Computed values

r²SCAN+rVV10 gives a (110) slab of zinc-blende AlAs (space group F4̄3m, #216) an IE (semilocal DFT) of 5.61 eV and an electron affinity (semilocal DFT) of 3.90 eV. In the lab, AlAs (F-43m) shows an ionisation energy of 6 eV and an electron affinity of 3.5 eV (300 K).
DFT-r2SCAN predicts that the (111) surface of LuGe2 (space group Cmcm) has a WF of 4.00 eV.
DFT-r2SCAN gives GaLuGeO₅ (space group Pbam, #55) a mass density of 7.67 g cm⁻³, a decomposition energy (negative if stable) of 34 meV per atom and a cohesive energy per atom of 5.72 eV atom⁻¹.
DFT-r2SCAN gives CdRb₂SiO₄ (space group C222₁, #20) a calculated minimum direct energy gap of 3.24 eV.
DFT-r2SCAN gives ZrZn (space group Pm-3m) a formation enthalpy of -0.32 eV atom⁻¹.
DFT-r2SCAN gives the Ta-Mn-In compound Ta₃MnIn₂ (space group P4mm, #99) a formation enthalpy of 0.12 eV atom⁻¹.
DFT-r2SCAN predicts that the potassium lanthanum indium oxide K₃La₂InO₆ (space group C2/m, #12) has a cell volume per atom of 17.2 Å³ per atom.
PBEsol gives SiO2: α-quartz with 1 N added and 2 O removed, in charge state +1, structure f463ed an E − E_start of -1.47 eV.